At the hybrid DFT (HSE06) level, an O vacancy near the interface of HfO2 on Si(001) (4.2 Å into the amorphous HfO2 from interface 2, the lower (001) face of Si against HfO2, at a site bonded to 3 Hf) (remark: one site in one model) shows a net spin magnetic moment in charge state 0 of 0.00 μ_B and a shortest Hf-Hf distance across the vacancy in charge state 0 of 3.31 angstrom.